r2SCAN meta-GGA gives cubic Ca8Rh(111) (Fm-3m) (12.7 Å film) a calculated band gap Eg of 0.00 eV.